| compound | symmetry | case | theory | remark | result |
|---|---|---|---|---|---|
| Cu3Sn | P63/mmc, #194 | - | HSEsol | - | density of states within about 0.4 eV of the Fermi level 0.206 states/eV per atom |
| AuHS | Aem2, #39 | - | PET-OMAD-S (machine-learned potential) | doubtful: it includes the strain energy of another functional's geometry | formation energy -0.11 eV/atom |
| In3GaAl3N7 | R3m, #160 | neutral interstitial In, 42-atom supercell | DFT-LDA | doubtful | net spin moment of the cell 0.000 μB; largest spin moment on one atom 0.000 μB |
| Li2HfCl6 | - | Se substituting for Cl in a sheet, 1 in 24 | GGA-PBEsol | - | electron affinity 6.31 eV |
| Mg6RhAg | C2/m, #12 | Mg-site Au (13-fold site), site fraction 1/24 | r²SCAN | - | substitution energy -0.36 eV |
| YRhAu2 | I-4m2, #119 | (100) facet, t_film = 8.3 Å | GGA-PBEsol | - | calculated band gap 0.00 eV |
| BeAcGeH | P3m1, #156 | neutral Ge-on-Be antisite, relative to the pure elements, supercell of 36 atoms | SevenNet-l3i5 (machine-learned potential) | - | formation energy -0.53 eV |
| In7GaP5As3 | P3m1 | - | r²SCAN | - | lattice constant a 4.182 Å; lattice constant c 27.52 Å |
| MgIn2Bi | P4/mmm, #123 | In-site Cd, site fraction 1/16 | GGA-PBEsol | doubtful | density of states within about 0.4 eV of the Fermi level 0.428 states/eV per atom |
| Mn2Ta2O7 | C2/m, #12 | Ta-site Hf, site fraction 1/6 | r²SCAN | not the ground state | lattice constant a 6.612 Å; lattice constant b 8.876 Å; lattice constant c 5.350 Å; mean distance from the doped site to its 4 nearest neighbours 1.970 Å; change in volume per atom -1.185 % |
| Cr3Si-type Ti3Pt | - | Pt-site Si, site fraction 1/8 | r²SCAN | - | substitution energy 0.57 eV |
| KCdBiCl6 | P312, #149 | (11-20) facet, t_film = 13.8 Å | r²SCAN | - | ionization potential 7.45 eV |
| MgY2Au | - | (110) slab, thickness ≈ 8 Å, Cu substituted for the outermost Au | v2-sregTM | - | work function 3.60 eV |
| SrCa5SeTe5 | Cm, #8 | - | r²SCAN | - | volume 32.3 Å³/atom |
| Pd3NiCu2 | P4/mmm, #123 | - | PET-OMat-S (machine-learned potential) | - | volume 13.5 Å³/atom |
| Fr2Na3I5 | C2/m, #12 | (010) facet, t_film = 7.4 Å | GGA-PBEsol | - | electron affinity 2.19 eV |
| LiCo2O4 spinel | - | neutral Co-on-Li antisite, 28-atom supercell | PBEsol+SOC | - | density of states within about 0.4 eV of the Fermi level 0.754 states/eV per atom; net spin moment of the cell 5.916 μB; largest spin moment on one atom 2.435 μB; largest orbital moment on one atom, in size 0.131 μB |
| YbPdTl | P31m, #157 | Tl-site Zn, site fraction 1/9 | r²SCAN | doubtful | density of states within about 0.4 eV of the Fermi level 3.751 states/eV per atom |
| Ba4Ag2O | P21/m, #11 | (100) facet, t_film = 14.6 Å | r2SCAN+rVV10 | - | density of states within about 0.2 eV of the Fermi level 0.698 states/eV per atom |
| Ti4NbNi3Ge4 | Pm, #6 | Ni-site Cu (3-fold site), site fraction 1/6 | r2SCAN+rVV10 | - | substitution energy 0.52 eV |
| CaIrGaAl | C2/m | (001) surface, 7.1 Å film | HSE | doubtful | work function 3.90 eV |
| ordered Ta0.5Nb1.5C | Pmc21, #26 | - | GGA-PBEsol | - | volume 13.7 Å³/atom |
| hcp Co | - | (0001) facet, t_film = 17.9 Å | DFT-LDA | - | magnetic moment 1.56 μB/atom |
| Zr2Ta3Si4 | P21/c | (010) surface, 13.6 Å film | vdW-DF3-opt1 | doubtful: it includes the strain energy of another functional's geometry | surface energy 2.75 J/m2 |